First-principles data

According to the Boltzmann equation for a metal (r²SCAN, scaled by Ziman's formula, with PBEsol's spin-orbit correction), Ta4GaC2 (space group Cmcm) has a phonon-limited resistivity at 77 K from the Ziman formula (r2SCAN, including any spin-orbit correction) of 7.90 micro-ohm cm.

According to the Boltzmann equation for a metal (r²SCAN, scaled by Ziman's formula, with PBEsol's spin-orbit correction), O1 Pt1 Y3 (space group Cmcm, No. 63) has a phonon-limited resistivity at 77 K from the Ziman formula (r2SCAN, including any spin-orbit correction) of 22.51 micro-ohm cm.

At the the Boltzmann equation for a metal (r²SCAN, scaled by Ziman's formula, with PBEsol's spin-orbit correction) level, Hf2 In1 Nb1 (space group Cmcm, No. 63) (spin-orbit: if heavy) shows a phonon-limited resistivity at 77 K from the Ziman formula (r2SCAN, including any spin-orbit correction) of 16.53 micro-ohm cm.

According to the Boltzmann equation for a metal (r²SCAN, scaled by Ziman's formula, with PBEsol's spin-orbit correction), Au1 Cd2 K1 (space group R3m, No. 160) has a phonon-limited resistivity at 77 K from the Ziman formula (r2SCAN, including any spin-orbit correction) of 4.84 micro-ohm cm.

According to the Boltzmann equation for a metal (r²SCAN, scaled by Ziman's formula, with PBEsol's spin-orbit correction), HfTi2C3 (space group P-3m1) (spin-orbit: if heavy) has a phonon-limited resistivity at 77 K from the Ziman formula (r2SCAN, including any spin-orbit correction) of 0.68 micro-ohm cm.

According to the Boltzmann equation for a metal (r²SCAN, scaled by Ziman's formula, with PBEsol's spin-orbit correction), In1 Te8 Zr4 (space group R-3m, No. 166) has a phonon-limited resistivity at 77 K from the Ziman formula (r2SCAN, including any spin-orbit correction) of 27.79 micro-ohm cm.

At the the Boltzmann equation for a metal (r²SCAN, scaled by Ziman's formula, with PBEsol's spin-orbit correction) level, B2 W3 (space group P4/mbm, No. 127) shows a phonon-limited resistivity at 77 K from the Ziman formula (r2SCAN, including any spin-orbit correction) of 3.58 micro-ohm cm.

At the the Boltzmann equation for a metal (r²SCAN, scaled by Ziman's formula, with PBEsol's spin-orbit correction) level, N2 Th1 Y1 (space group P4/mmm, No. 123) shows a phonon-limited resistivity at 77 K from the Ziman formula (r2SCAN, including any spin-orbit correction) of 1.01 micro-ohm cm.

According to the Boltzmann equation for a metal (r²SCAN, scaled by Ziman's formula, with PBEsol's spin-orbit correction), Ta3Be2 (space group P4/mbm) has a phonon-limited resistivity at 77 K from the Ziman formula (r2SCAN, including any spin-orbit correction) of 5.72 micro-ohm cm.

At the the Boltzmann equation for a metal (r²SCAN, scaled by Ziman's formula, with PBEsol's spin-orbit correction) level, Au3 In4 Rb1 (space group P4/mmm, No. 123) shows a phonon-limited resistivity at 77 K from the Ziman formula (r2SCAN, including any spin-orbit correction) of 5.80 micro-ohm cm.

At the the Boltzmann equation for a metal (r²SCAN, scaled by Ziman's formula, with PBEsol's spin-orbit correction) level, S1 Sb1 Sc2 (space group R-3m, No. 166) shows a phonon-limited resistivity at 77 K from the Ziman formula (r2SCAN, including any spin-orbit correction) of 5.34 micro-ohm cm.

At the the Boltzmann equation for a metal (r²SCAN, scaled by Ziman's formula, with PBEsol's spin-orbit correction) level, Al1 V4 W3 (space group Im-3m, No. 229) (spin-orbit: if heavy) shows a phonon-limited resistivity at 77 K from the Ziman formula (r2SCAN, including any spin-orbit correction) of 1.07 micro-ohm cm.

According to the Boltzmann equation for a metal (r²SCAN, scaled by Ziman's formula, with PBEsol's spin-orbit correction), Ge1 Hf1 S1 (space group P4/nmm, No. 129) has a phonon-limited resistivity at 77 K from the Ziman formula (r2SCAN, including any spin-orbit correction) of 3.41 micro-ohm cm.

According to the Boltzmann equation for a metal (r²SCAN, scaled by Ziman's formula, with PBEsol's spin-orbit correction), HfZrCN (space group R3m) has a phonon-limited resistivity at 77 K from the Ziman formula (r2SCAN, including any spin-orbit correction) of 0.94 micro-ohm cm.

At the the Boltzmann equation for a metal (r²SCAN, scaled by Ziman's formula, with PBEsol's spin-orbit correction) level, Bi1 Nb1 Ti2 (space group P4/mmm, No. 123) shows a phonon-limited resistivity at 77 K from the Ziman formula (r2SCAN, including any spin-orbit correction) of 4.54 micro-ohm cm.

At the the Boltzmann equation for a metal (r²SCAN, scaled by Ziman's formula, with PBEsol's spin-orbit correction) level, Au1 Mg2 (space group I4/mcm, No. 140) shows a phonon-limited resistivity at 77 K from the Ziman formula (r2SCAN, including any spin-orbit correction) of 1.33 micro-ohm cm.

At the the Boltzmann equation for a metal (r²SCAN, scaled by Ziman's formula, with PBEsol's spin-orbit correction) level, P1 Po1 Y2 (space group R-3m, No. 166) shows a phonon-limited resistivity at 77 K from the Ziman formula (r2SCAN, including any spin-orbit correction) of 5.40 micro-ohm cm.

At the the Boltzmann equation for a metal (r²SCAN, scaled by Ziman's formula, with PBEsol's spin-orbit correction) level, Ga1 Sb3 Ti5 (space group P6<sub>3</sub>/mcm, No. 193) shows a phonon-limited resistivity at 77 K from the Ziman formula (r2SCAN, including any spin-orbit correction) of 10.40 micro-ohm cm.

According to the Boltzmann equation for a metal (r²SCAN, scaled by Ziman's formula, with PBEsol's spin-orbit correction), C2 Sc2 W1 (space group C2/c, No. 15) has a phonon-limited resistivity at 77 K from the Ziman formula (r2SCAN, including any spin-orbit correction) of 2.93 micro-ohm cm.

At the the Boltzmann equation for a metal (r²SCAN, scaled by Ziman's formula, with PBEsol's spin-orbit correction) level, yttrium platinum borocarbide (YPt<sub>2</sub>B<sub>2</sub>C) (space group I4/mmm, No. 139) shows a phonon-limited resistivity at 77 K from the Ziman formula (r2SCAN, including any spin-orbit correction) of 7.40 micro-ohm cm.

At the the Boltzmann equation for a metal (r²SCAN, scaled by Ziman's formula, with PBEsol's spin-orbit correction) level, Hf2NbTe2 (space group I4/mmm) shows a phonon-limited resistivity at 77 K from the Ziman formula (r2SCAN, including any spin-orbit correction) of 7.26 micro-ohm cm.

At the the Boltzmann equation for a metal (r²SCAN, scaled by Ziman's formula, with PBEsol's spin-orbit correction) level, Ti1 W3 (space group Immm, No. 71) shows a phonon-limited resistivity at 77 K from the Ziman formula (r2SCAN, including any spin-orbit correction) of 1.69 micro-ohm cm.

At the the Boltzmann equation for a metal (r²SCAN, scaled by Ziman's formula, with PBEsol's spin-orbit correction) level, Cd2 In2 Pt3 (space group R-3m, No. 166) shows a phonon-limited resistivity at 77 K from the Ziman formula (r2SCAN, including any spin-orbit correction) of 2.02 micro-ohm cm.

According to the Boltzmann equation for a metal (r²SCAN, scaled by Ziman's formula, with PBEsol's spin-orbit correction), C4 Hf1 Ta3 (space group Pm-3m, No. 221) has a phonon-limited resistivity at 77 K from the Ziman formula (r2SCAN, including any spin-orbit correction) of 3.50 micro-ohm cm.

According to the Boltzmann equation for a metal (r²SCAN, scaled by Ziman's formula, with PBEsol's spin-orbit correction), Ni2 Sb3 Te1 (space group Pm, No. 6) has a phonon-limited resistivity at 77 K from the Ziman formula (r2SCAN, including any spin-orbit correction) of 2.65 micro-ohm cm.